Calculated properties

reaction Rh(acac)(CO)2* + O* → Rh(CH3C(O)CHC(CH2)O)(CO)2* + OH* on Rh(211), acac: acetylacetonate by rev-vdW-DF2 (remark: this method missed its lab check) -> activation barrier from the separately adsorbed reactants 1.36 eV
gaseous InMe(OH), name: hydroxo(methyl)indium by ωB97X-D3(BJ) -> Hirshfeld charge on the In atom 0.46 e, Hirshfeld charge on the methyl ligand -0.14 e, Hirshfeld charge on the hydroxo ligand -0.32 e, Hirshfeld spin population on the In atom 0.66, Hirshfeld spin population on the methyl ligand 0.23, Hirshfeld spin population on the hydroxo ligand 0.11
amorphous InGaZnO4 of low density (4.75 g/cm³), In atom (neighbours O at 2.13, 2.14, 2.17 and 2.33 Å; H at 1.74 Å; nearest metal Zn at 2.87 Å; 1.74 Å from the defect) at interstitial H (charge -1; as H on metal; nearest metals In at 1.7 Å, In at 3.0 Å, Ga at 3.2 Å, In at 3.3 Å and Zn at 3.6 Å) by r2SCAN ΔSCF (remark: not checked against measurements; a learned potential made the glass; usually not the lowest form at this charge; without the cell's charged background, about 0.2 eV higher per unit of positive charge) -> core-level In 3d binding-energy shift (relative to its element's mean in the defect-free film) -0.36 eV
gaseous Hf(OMe)4⁻, doublet, anion of: tetramethoxohafnium by ωB97X-D3(BJ) (remark: the ion is at best metastable) -> zero-point energy 4.450 eV
surface reaction IrH(CO)_ads → Ir(CO)_ads + H_ads on single-crystal Ir(111) by RPBE//rev-vdW-DF2 -> activation barrier from the adsorbed reactant 0.30 eV
the gas-phase protolysis Ni(CH2CHCH2)Cp + N2H4 → Ni(NH2NH)Cp + CH3CHCH2 by transition-state theory with Eckart tunneling on ωB97M-V//ωB97X-D3(BJ) (remark: this method missed its lab check on rates) -> log10 of the rate constant in cm³ molecule⁻¹ s⁻¹ (100 °C, high-pressure limit) -24.7, log10 of the rate constant in cm³ molecule⁻¹ s⁻¹ (200 °C, high-pressure limit) -22.6, log10 of the rate constant in cm³ molecule⁻¹ s⁻¹ (300 °C, high-pressure limit) -21.1, log10 of the rate constant in cm³ molecule⁻¹ s⁻¹ (400 °C, high-pressure limit) -20.1
diamond-cubic germanium (Fd-3m, cubic), Pd on a lattice site by DFT (r2SCAN) -> Bader charge of the Pd atom (defect charge 0) -0.49 e, Bader charge of the Pd atom (defect charge -1) -0.55 e, Bader charge of the Pd atom (defect charge -2) -0.62 e
the reaction CuI* + Si* → Cu* + SiI* on Cu(111) by RPBE//rev-vdW-DF2 (remark: only an estimate, as no saddle converged; the top lies below the separated reactants or products) -> activation barrier from the separately adsorbed reactants -0.14 eV
monoclinic (P21/c) HfO2 with Sr on 3.12% of the cation sites and compensating vacancies on 1.56% of the O sites, clamped to the polar phase's (001) plane at +2% biaxial strain, in its own lowest orientation, one quasi-random Hf31SrO63 cell by r2SCAN+rVV10 -> mean Bader charge of Sr 1.59 e, mean Bader charge of Hf 2.72 e, mean Bader charge of O -1.36 e
intermediate in the aqueous cleavage of the Si-N bond of Si(NH2)3-NH2 (a cluster model of silicon nitride) by water (helped by F⁻), 3 further explicit waters, etchant at 1 mol/L, associative path; at this point: adduct by ωB97M-V/SMD//B3LYP-D4 -> Si-N Wiberg bond order (bond to the leaving group) 0.37, intrinsic atomic orbital charge on the central Si 1.72 e, intrinsic atomic orbital charge on the leaving N -0.78 e, Si-O Wiberg bond order (new bond) 0.59
monocation [AuBr2(H2O)2]⁺ in water solution, singlet square-planar complex by ωB97M-V/SMD//B3LYP-D4 with 12 explicit outer waters -> total intrinsic atomic orbital charge on the outer waters 0.48 e
aqueous species MoF4(OH)(H2O)⁻, octahedral coordination, spin triplet by B3LYP-D4/C-PCM with no outer waters -> O-H bond length of the most positive H 0.973 Å, zero-point energy 119.1 kJ/mol, coordination number of Mo 6
aqueous species TeOF5⁻, six-coordinate octahedral, total spin 0 by B3LYP-D4/C-PCM with no outer waters -> shortest bond length from Te to F 1.931 Å, longest bond length from Te to F 1.936 Å, bond length from Te to oxo 1.818 Å
N on O's site in amorphous In-Ga oxide (In:Ga = 2:1), at an O site originally bonded to In at 2.08 Å, In at 2.14 Å, In at 2.15 Å, In at 2.40 Å by hybrid DFT (HSE06) (remark: a learned potential made the glass; not checked against measurements, and a related check on crystals missed; the RPA puts such levels lower in energy; one site in one model) -> transition level below conduction band (+1/-1) 0.90 eV
reaction Mo((CH3)3CN)* → MoN* + CH3C(CH3)CH3* on Mo/N-terminated β-Mo2N(001) by rev-vdW-DF2 (remark: this method missed its lab check; the program warned about an electronic state; the barrier may be too low, as DFT didn't follow the whole path) -> activation barrier from the adsorbed reactant 1.56 eV
CH3F on Mo(110) by optB88-vdW//rev-vdW-DF2 (remark: the same calculation in rev-vdW-DF2 missed its lab check) -> adsorption energy (negative if bound) -0.38 eV, formation energy (against CH4(g), HF(g) and H2(g)) 0.69 eV
cubic cadmium telluride, Fe-on-Cd substitution by r2SCAN+rVV10 -> Bader charge of the Fe atom (defect charge +1) 0.88 e, Bader charge of the Fe atom (defect charge 0) 0.79 e
(111) surface of TiN with a full oxygen overlayer where the next nitrogen layer would lie and hydrogen on every third oxygen atom, N atom (in C4H12N, which has no bond to the surface; bonded to 3 H and C; donating 2 H bonds to O) of reacted BuNH2 (turned into C4H12N (with H from the slab, with no bond to the surface)), surface concentration Γ = 1.08 nm⁻² by r2SCAN ΔSCF on r2SCAN+rVV10 geometries (remark: not checked against measurements; an idealized termination; other products may be lower; the hole is probably overscreened in this small cell; a charge-transfer final state, so the main line may lie higher) -> core-level N 1s binding-energy shift (relative to N bonded to 2 H and C in gaseous BuNH2, after adding the adsorbate-free surface's work function) 1.10 eV, final-state (screening) part of the N 1s shift (relative to N bonded to 2 H and C in gaseous BuNH2, after adding the adsorbate-free surface's work function) -2.11 eV
one Ti atom on free-standing monolayer h-BN with a 21.8° tilt boundary of pentagons and heptagons, with N-N bonds, where it lands from below by r2SCAN+rVV10 (remark: this method missed its lab check) -> height above the sheet's mid-plane -2.11 Å
7 at.% F-doped silica glass (SiOF) modeled as Si36F8O68, reaction Si-F + NH3 → Si-NH2 + HF of one molecule with one Si-F bond, lowest value found among bonds of this type by r2SCAN+rVV10 (remark: this method missed its lab check on reaction energies; the glass is a bond-switching model) -> reaction energy (from the free gas and the empty glass, with the by-product removed to the gas, negative if favourable) 0.70 eV
gaseous Ir(allyl)(cod), cod: 1,5-cyclooctadiene by ωB97M-V//PBE0-D3(BJ) -> ground-state spin multiplicity 1
amorphous SiO2 with 4.1 OH per nm², etch step (*O)2Si(OH)2 + H3PO4(g) → (*O)Si(OH)2(OPO(OH)2) + *OH (H3PO4 breaking the Si-O back bond; once the site has reacted with 1 H2O), at the Si that starts bonded to O at 1.61, O at 1.63, O at 1.63 and O at 1.63 Å, whose 1.63 Å bond breaks, 1.45 nm² cell by r2SCAN+rVV10 (remark: one patch of a glass that a learned potential made; one site of one small amorphous model; the surface is metastable, as it has a lower form) -> zero-point correction to the activation barrier (from the adsorbed state) -0.05 eV, zero-point correction to the transition-state energy (relative to the separated reactants) 0.02 eV, zero-point correction to the adsorption energy before reaction 0.07 eV, zero-point correction to the reaction energy (from the separated reactants to the product) 0.05 eV
SiHCl* on Co/Si-terminated CoSi2(110) by RPBE//rev-vdW-DF2 (remark: the same calculation in rev-vdW-DF2 missed its lab check) -> formation energy (against SiH4(g), HCl(g) and H2(g)) -1.01 eV
gas-phase proton-transfer reaction Pt(CH2CHCH2)2 + N2H4 → Pt(CH2CHCH2)(NH2NH) + CH3CHCH2 by PW6B95-D3(BJ)//ωB97X-D3(BJ) (remark: the same calculation in ωB97M-V missed its lab check on activation energies) -> activation enthalpy at 298 K (from separated reactants, singlet path) 64.0 kJ/mol
single Ga atom on freestanding pristine monolayer ZrS2 in the 1T phase by HSE06+rVV10 on r2SCAN+rVV10 geometries (remark: the same calculation in r2SCAN+rVV10 missed its lab check) -> binding energy (at its deepest site, against the free atom, positive if bound) 2.43 eV
GaN(0001), with three F for every four top Ga atoms, reaction Ga(CH3)2* + F* + CH4(g) → Ga(CH3)3* + HF(g) at a top Ga atom (originally bonded to 3 N and 3 F), 1.40 nm^2 surface supercell by RPBE//r2SCAN+rVV10 (remark: not checked against measurements; a state may be metastable; the polar slab has an unscreened field) -> reaction energy of the ligand's uptake 1.84 eV
tetragonal Hf2Pt3 (I4/mmm, tetragonal), at the r2SCAN equilibrium geometry by DFT (r2SCAN) (remark: the lattice has imaginary phonons at 295 K in one or more functionals) -> ballistic conductance per area (across the (001) plane) 0.435 ×10¹⁵ S/m², ballistic conductance per area (across the (100) plane) 0.583 ×10¹⁵ S/m², ballistic conductance per area (across the (110) plane) 0.619 ×10¹⁵ S/m², ballistic conductance per area (across the (101) plane) 0.581 ×10¹⁵ S/m², ballistic conductance per area (across the (111) plane) 0.617 ×10¹⁵ S/m²
SiF2CH3 on Ru(0001) by rev-vdW-DF2 -> net Bader charge on the adsorbate -0.06 e, work function change on adsorption (one adsorbate per 1.02 nm²) -0.24 eV, highest harmonic wavenumber of the adsorbate 3034 cm-1
gaseous TaEt, name: ethyltantalum by ωB97M-V//ωB97X-D3(BJ) -> Ta 6s share of the orbital emptied by vertical ionization 77 %, Ta 5d share of the orbital emptied by vertical ionization 18 %, root-mean-square radius of the orbital emptied by vertical ionization 1.9 Å
wurtzite CdS (P63mc), interstitial Ru by r2SCAN+rVV10 -> distance from the Ru atom to its nearest neighbour, S (charge +3) 2.49 Å, distance from the Ru atom to its nearest neighbour, S (charge +2) 2.55 Å, distance from the Ru atom to its nearest neighbour, S (charge +1) 2.32 Å, distance from the Ru atom to its nearest neighbour, S (charge 0) 2.41 Å
amorphous oxide with a metal composition of In:Ga:Zn = 5:1:6, In atom (neighbours O at 2.01, 2.08, 2.18, 2.23 and 2.24 Å; nearest metal Zn at 2.93 Å; 5.02 Å from the defect) at an O vacancy (charge +1; the missing O was bonded to 1 In, 1 Ga and 2 Zn; nearest metals Zn at 1.8 Å, Zn at 1.8 Å, In at 2.6 Å, Ga at 2.9 Å and Zn at 3.5 Å) by HSE06 on r2SCAN geometries (remark: not checked against measurements; a learned potential made the glass; it may ionize in a larger cell; this method's Ga and In couplings were 30 to 70% too small in two measured radicals; the isotropic part lacks core polarization; this form is never the stable one in HSE06) -> isotropic ¹¹⁵In hyperfine coupling 77.6 MHz, principal ¹¹⁵In hyperfine value (smallest in size) 74.7 MHz, principal ¹¹⁵In hyperfine value (middle in size) 74.7 MHz, principal ¹¹⁵In hyperfine value (largest in size) 83.5 MHz
reaction 3 MoH2Cp2(g) + 2 Si2Cl6(g) → Mo3Si(s) + 3 SiCl4(g) + 6 CpH(g) by ωB97M(2) with measured sublimation enthalpies and rev-vdW-DF2's formation energy of the solid (remark: the same calculation in ωB97M-V missed its lab check) -> reaction enthalpy at 298 K -0.87 eV